Compound & Symmetry & System & Theory & Remark & Result \\
\hline
diamond (carbon) & - & molybdenum on a lattice site, most stable geometry for each charge state & DD-r2SCAN & - & relaxation volume for q = -1, EF at the VBM 14.5 Å^3; relaxation volume for q = -1, EF at the CBM 13.6 Å^3; minimum dE_f/dε over defect orientations for biaxial tensile strain in the (001) plane, q = -1, EF at the VBM -785 meV/%; (dE_f/dε_∥)_max over orientations, (001) biaxial strain, tension positive, q = -1, EF = E_VBM -697 meV/%; dE_f/dε for uniaxial stress ∥ [110] (ε > 0 in tension, q = -1, EF = E_VBM, min. over orientations) -388 meV/%; maximum strain derivative of the defect formation energy over orientations, uniaxial tension along [110], charge state -1, Fermi level at the VBM -345 meV/% \\
the reaction MoCl5* → MoCl4* + Cl* on Si-terminated tetragonal MoSi2(112) precovered with 3.2 N(CH3)2 per nm² & - & 1.24 nm² cell & RPBE//rev-vdW-DF2 & the reactant is unbound in this method, so this means little & reaction barrier measured from the adsorbed reactant 0.41 eV \\
Zr segregant at the Ti-terminated Mo(110)/TiN(111) coincidence interface & - & A = 0.98 nm² per solute, coincidence lattice of 14:13 surface meshes, azimuthal rotation 0.8°, TiN strained by 0.2% and -2.7% & RPBE & not checked against measurements; an idealized interface, with no sites tried inside the TiN & segregation energy at the preferred site with respect to the substitutional position in bulk Mo (negative = exothermic) 0.13 eV \\
cubic yttrium(III) oxide & Ia-3 & oxygen interstitial, net spin moment: 1 μB for charge -1, 0 μB for charge -2 & DD-r2SCAN + one-dimensional multiphonon theory with HSE06 coupling & one charge is never the lowest (negative U); the host also self-traps holes; from an extrapolated curve; depends on where the coupling is taken; such values missed their lab check badly, and real capture can be far faster & direct multiphonon hole capture cross-section at 300 K, charge state -2 2.9e-15 cm² \\
otherwise clean Ge(001)-2×1 & - & reaction GaCH3* → Ga* + CH3* (decomposition of an adsorbed fragment; the group's CH3 moves to a surface Ge atom that is three or more bonds from its site) bridging neighbouring atoms of two dimers in one row (Ge and Ge), 2.56 nm² cell & r2SCAN+rVV10 & - & length of the newly formed C-Ge bond in the product 1.98 Å \\
indium gallium oxide (amorphous, 1 In per 2 Ga) & - & In atom (with a share of the trapped electrons; neighbours O at 2.09, 2.18, 2.19 and 2.33 Å; nearest metal Ga at 2.96 Å; 1.95 Å from the defect) at an O vacancy (charge 0; the missing O was bonded to 3 In and 1 Ga; nearest metals Ga at 1.8 Å, In at 2.0 Å, In at 2.0 Å, In at 2.8 Å and In at 3.6 Å) & HSE06 on r2SCAN geometries & such values missed their lab check, which had only other elements; a learned potential made the glass & indium-115 quadrupolar coupling C_Q 210 MHz; EFG asymmetry parameter η 0.86 \\
MgCp2 adsorbed on bare θ-TaN(0001), ending in Ta & - & not dissociated, surface concentration 1.12E14 cm-2 & vdW-DF2 & partly dissociated, with a bond stretched by over 18%; the surface is metastable, as it has a lower form; at best metastable, as a reacted form is lower in r2SCAN+rVV10 & d_min(C_ads-Ta_surf) 2.15 Å \\
a 2-atom Re cluster on monolayer MoSe2 & - & unreacted with the surface & DFT-PBEsol & the same calculation in r2SCAN+rVV10 missed its lab check; rests on an intact structure that is metastable against reacting with the surface; the flat form isn't level & flat-lying to heaped or upright conversion energy -0.51 eV \\
hafnium(IV) silicate (HfSiO4) & I41/amd & phosphorus–yttrium defect pair (P_Si–Y_Hf), charge +1, spin 1/2, about Cs symmetry, nucleus: O with 1 Si at 1.60 Å and 2 Hf at 2.13 to 2.29 Å, 2.67 Å from the atom with the most spin, mean of 2 alike & hybrid DFT (HSE06) & - & principal component of A(¹⁷O) with the smallest absolute value 6.71 MHz; oxygen-17 hyperfine interaction tensor eigenvalue with the middle absolute value 6.96 MHz; oxygen-17 hyperfine interaction tensor eigenvalue farthest from zero -22.9 MHz; core spin-polarisation contribution to A_iso(¹⁷O) 8.14 MHz \\
amorphous In-Ga oxide (In:Ga = 1:5) & - & O atom (bonded to 2 Ga; to 1 In and 2 Ga without the defect; 3.63 Å from the defect) at interstitial H (charge -1; as a hydroxyl; nearest metals Ga at 2.5 Å, Ga at 2.6 Å, Ga at 2.8 Å, Ga at 3.0 Å and Ga at 3.2 Å) & DFT (r2SCAN) & not checked against measurements; a learned potential made the glass; metals trap two of the electrons, and in HSE06 such forms are almost never as stable as charge +1; includes a lasting rearrangement of the glass; without the cell's charged background, about 0.2 eV higher per unit of positive charge; with the core hole its sign may differ & initial-state ΔBE(O 1s) vs. the O mean in the defect-free film -1.01 eV; initial-state contribution to the O 1s binding energy shift, referenced to the same atom with no defect present -0.62 eV \\
(010)-oriented monoclinic ZrO2 between two (001)-oriented TiN electrodes with O added at an areal density of 5.5 nm⁻² & - & O atom (bonded to 1 Al at 1.71 Å and 2 Zr at 1.99 to 2.74 Å; bonded to the added Al; 2.1 Å into the monoclinic ZrO2(010) from the electrode's outer plane) at Al on Ti's site (1.0 Å outside the electrode's outer plane) in a stack & DFT (r2SCAN) & one small model of the interface; atoms move off their sites & ground-state Bader charge of O -1.50 e; change in the atom's electron count on creating its core hole, for bands within about 1 eV of the Fermi level 0.00 \\
AlH(dmap) adsorbed on Al-terminated Ni2Al3(10-11) & - & dmap: 1-dimethylamino-2-propoxide & rev-vdW-DF2 & - & net atoms-in-molecules (AIM) charge of the adsorbate -0.77 e; adsorption-induced work function change at a coverage of one adsorbate per 1.21 nm² -1.52 eV; maximum harmonic vibrational wavenumber of the adsorbate 3033 1/cm \\